| Compound | Symmetry | Functional | net spin moment [μ_B/atom] |
|---|---|---|---|
| InTa2AsSe2 | P-6m2, hexagonal | r²SCAN+rVV10 | 0.0 |